DFT results

Crystal; Symmetry; observed; Method; Static dielectric constant
LuTa7O19; P-6c2; -; r²SCANh; 38.3
Ca3Al2Ge3O12 garnet; -; -; r²SCANh; 8.9
pyrochlore La2Hf2O7; -; La2Hf2O7 (pyrochlore, Fd-3m): static permittivity 22 (298 K, approximate, 25 nm epitaxial film on Si(001), high frequency, C-V accumulation capacitance); HSEsol; 24.5
calcio-olivine (Ca2SiO4); -; -; r²SCAN+U; 7.6
NdBiO2Cl2; P4mm; -; r²SCANh; 25.1
PbGa2O5; Cmcm; -; r²SCANh; 43.1
Cu2BeSnS4; I-42m; -; r²SCAN+rVV10; 11.2
Sr2Ti6O11N2; Cm; -; r²SCANh; 40.8
BaCaTi2O6; Amm2; -; HSE06; 27.7
ZnV3O8; Iba2; -; r²SCAN+U, with HSE06's ε∞; 12.4
Na2HgSnS4; I-4; -; HSEsol; 8.8
Ca3MoO6; P21/c; -; r2SCAN; 29.0